First-principles data

Within HSE06 on r²SCAN+rVV10 geometries, a free-standing (001) slab of polar orthorhombic (Pca21) ZrO2 with 6 cation layers (polar along c, added OH⁻/H⁺ ion pairs at 1 per 27 Å² cell, anion on the positive face and cation on the negative) (remark: not checked against measurements; rough, as the bare film leaves this phase) is found to have an adsorption energy ΔE_ads of H2O on the bare slab, normalized per pair of surface charges added (negative if stabilizing) of -0.338 eV. a free-standing (011) slab of polar orthorhombic (Pca21) HfO2 with 8 cation layers (polar along c, each face carrying 1 H2O per 37 Å² surface cell) was studied in LDA on r²SCAN+rVV10 geometries (remark: the same calculation in r2SCAN+rVV10 missed its lab check; includes the effect of the field from its faces' net charge; the bare film is only metastable; it may have no barrier to the lower form; only metastable), where its average adsorption energy E_ads per H2O molecule, referenced to the clean slab (negative if favourable) equals -2.210 eV. a free-standing (001) slab of polar orthorhombic (Pca21) Hf0.5Zr0.5O2 with 3 cation layers (polar direction c, Hf/Zr/Hf/Zr plane sequence, per 26 Å² cell the positive face gains 1 F⁻ and the negative face has as many O replaced with F) was studied in HSE06 on r²SCAN+rVV10 geometries (remark: not checked against measurements; the bare film is only metastable), where its per-pair energy of placing charges on the bare film's surfaces by reaction with HF and elimination of H2O (negative means energetically favourable) equals -3.870 eV and its ionization potential change ΔI compared with the bare slab (bulk valence band top to vacuum level, both faces averaged) equals -0.03 eV.